Q: What does WC give for a (1 0 0)-oriented surface of Au-Ag-In compound Au2AgIn2 (space group Pmmn, no. 59) (9.2 Å thick)?
A: The work function φ is 4.46 eV.

Q: What does SG4 give for a (001) film of MoNi2 (about 11 Å thick)?
A: The work function φ is 4.16 eV.

Q: What does DFT-PBEsol give for a (10-10)-cut slab of calcium iridium aluminum silicide Ca3IrAl3Si2 (film thickness ~12 Å, plane indexed on the ordered lattice, Sr replacing the outermost Ca atoms)?
A: The work function φ is 2.52 eV.

Q: What does DFT-r2SCAN give for a (1 0 0)-oriented surface of magnesium lanthanum palladium silicide MgLaPdSi2 (space group I-4m2, no. 119) (6.3 Å thick)?
A: The work function φ is 3.88 eV.

Q: What does BEEF-vdW give for a (1 0 1)-oriented surface of La4Ba2Sb3O2 (space group I4/mmm, no. 139) (9.7 Å thick)?
A: The work function φ is 2.70 eV.

Task: estimate the DFT-PBEsol result for a (1 1 0)-oriented surface of strontium bismuth oxide Sr3Bi2O (space group Cmcm, no. 63) (11.3 Å thick).
Answer: work function φ 2.30 eV

Q: What does DFT-HSE06 give for a (1 1 0)-oriented surface of Sc-Zr-Pt-Pd compound ScZrPtPd (space group F-43m, no. 216) (4.6 Å thick)?
A: The work function φ is 3.58 eV.

Q: What does DFT-HSE06 give for a (1 0 0)-oriented surface of zirconium copper silicide ZrCu2Si2 (space group I4/mmm, no. 139) (7.4 Å thick)?
A: The work function φ is 4.66 eV.

Q: What does DFT-r2SCAN give for a (1 1 0)-oriented surface of tantalum niobium silicide TaNbSi (space group Fmmm, no. 69) (6.6 Å thick)?
A: The work function φ is 4.03 eV.

Q: What does DFT-PBEsol give for a (1 0 0)-oriented surface of barium calcium germanide BaCaGe (space group Pnma, no. 62) (8.5 Å thick)?
A: The work function φ is 3.47 eV.

Q: What does DFT-HSE06 give for a (10-10)-oriented surface of Pd-Ni compound PdNi3 (space group R-3m, no. 166) (5.9 Å thick) (remark: doubtful)?
A: The work function φ is 4.35 eV.

Q: What does MS-B86bl give for a (110) film of Au3Sn2Sb (about 13 Å thick (on the ordered crystal's own axes), with Si for the outermost Sn)?
A: The work function φ is 4.82 eV.